formula  space group  system  method  remark  result
iridium (Ir)  Fm-3m  decohesion at a (111) layer of interstitial hydrogen atoms, 15.63 H atoms/nm² (1 per primitive in-plane cell), charge-neutral supercell, cleaved between atomic layers 2.22 Å apart  RPBE on rescaled r²SCAN geometries  -  change in the relaxed work of separation per H atom (its segregation energy from the crystal to the new surface, negative if it embrittles) -1.37 eV; relative change in the relaxed work of separation (from the pure crystal's) -80.4 %
silicon nitride (Si3N4)  P63/m  decohesion at a (10-10) layer of interstitial hydrogen atoms, β-Si3N4 prototype, Γ_H = 4.53 nm⁻² or 1 per primitive cell of the fracture plane, cell charge q = 0, fracture through the 1.24 Å interlayer gap, two Si-terminated faces  HSE06 on r²SCAN geometries  not checked against measurements; may depend on the slab's thickness  change in the relaxed work of separation per H atom (its segregation energy from the crystal to the new surface, negative if it embrittles) -3.65 eV; relative change in the relaxed work of separation (from the pure crystal's) -55.0 %; relaxed work of separation (both faces together) 2.17 J/m²